When the cleavage of HCOOH* into HCOO* and H* on the (0001) face of ruthenium predosed with 1.3 chd per square nanometre (1.59 nm² cell, chd: 1,3-cyclohexadiene) is calculated with harmonic transition-state theory on optB88-vdW//rev-vdW-DF2 (remark: the same calculation in rev-vdW-DF2 missed its lab check on clean surfaces' barriers; the search may have missed a lower arrangement of the layer; any barrier to entering the layer is left out), the log₁₀ of the reaction probability per gas-surface collision at 300 °C, without blocking by the layer is 0.0. When the elementary step NH₃* → NH₂* + H* on C₆H₆-covered Mo(321) with 1.2 preadsorbed C₆H₆ per nm² (surface cell area 1.67 nm²) is calculated with harmonic transition-state theory on rev-vdW-DF2 (remark: this method missed its lab check on clean surfaces' barriers; any barrier to entering the layer is left out), the log₁₀ of the reaction probability per gas-surface collision at 300 °C, without blocking by the layer is 0.0.